Simulation summary

At the r2SCAN level, Be2TeSe in P-4m2 (remark: signs depend on the cell's orientation) shows a r51 (electronic contribution) of -0.51 pm/V and a r13 (electronic contribution) of -0.51 pm/V. According to r2SCAN, GaAlN2 in I-42d (remark: signs depend on the cell's orientation) has a r63 (electronic contribution) of -0.43 pm/V and a r41 (electronic contribution) of -0.43 pm/V.